r2SCAN meta-GGA predicts that hexagonal Ag$_{3}$KP in P6$_{3}$/mmc has a total magnetic moment per atom of 0.0 Bohr magnetons per atom.